First-principles data

compound  symmetry  functional  result
intermetallic YNb3Fe8  P3m1  r²SCAN  volume magnetization μ_0M 1.11 T; spin polarization at E_F 29 %
Na2SrUTe4 (sodium strontium uranium telluride)  I-4m2  r2SCAN+rVV10  net magnetization 0.0 μB/atom